DFT results

When the (10-2) surface of Co2B2O5 (P-1) (ending in O over O and Co2B2O) is calculated with r2SCAN+U, the moment within spheres of topmost atoms (Co) is 2.54 μB.
We ran r2SCAN with HSE06 band edges on a Pd antisite on the Pt site in MgPdPt₂O₆ (Cmmm) (remark: further charges may be stable) and found that its unpaired electrons (charge 0) is 0.00 and its unpaired electrons (charge -1) is 1.
We ran r2SCAN with HSE06 band edges on Ti incorporated on the Al sublattice in alpha-alumina (R-3c) and found that its zero phonon line (hole capture at charge 0) is 4.48 eV, its relaxation energy (hole capture at charge 0) is 1.17 eV, its mean phonon energy (hole capture at charge 0) is 90 meV, its lower bound on the Huang Rhys factor (hole capture at charge 0) is 13.0, its classical barrier to nonradiative capture (hole capture at charge 0) is 2.33 eV and its emission peak if radiative (hole capture at charge 0) is 3.31 eV.
We ran r²SCAN on the (110) CuMg₄O₅ surface (I4/mmm) (CuMg₄O₅ termination above CuMg₄O₅) and found that its moment within spheres of topmost atoms (Cu) is 0.55 μB.